## the reaction Ru(hfac)2(CO)2* → Ru(hfac)(CO)2* + hfac* on Ru(0001) precovered with 5.0 O per nm², 1.59 nm² cell, hfac: hexafluoroacetylacetonate
harmonic transition-state theory on optB88-vdW//rev-vdW-DF2 results
remark: the same calculation in rev-vdW-DF2 missed its lab check on clean surfaces' barriers; the barrier may be too high, as the path starts above the reactants' lowest state; DFT didn't follow the whole path; may be too fast, as any rise to the separated fragments isn't counted
log10 of the forward rate constant in s⁻¹ at 200 °C: 1.6
log10 of the forward rate constant in s⁻¹ at 300 °C: 3.7
log10 of the forward rate constant in s⁻¹ at 400 °C: 5.2